Calculated properties

Compound; System; Functional; Remark; Result
an isolated pair of neutral Zr and Mo atoms; lowest electronic state found, head-on collision, by centre-of-mass energy; scalar-relativistic Hartree-Fock; not checked against measurements; minimum interatomic separation R_min in a collision at 3000 eV 0.4708 angstrom
isolated neutral N–Ti atom pair; head-on approach along the lowest potential curve found, at the stated c.m. energy; scalar-relativistic CCSD(T); not checked against measurements; "minimum interatomic separation R_min in a collision at 1 eV 1.210 angstrom; minimum interatomic separation R_min in a collision at 3 eV 1.166 angstrom; minimum interatomic separation R_min in a collision at 10 eV 1.062 angstrom; minimum interatomic separation R_min in a collision at 30 eV 0.914 angstrom; minimum interatomic separation R_min in a collision at 100 eV 0.724 angstrom; minimum interatomic separation R_min in a collision at 300 eV 0.543 angstrom"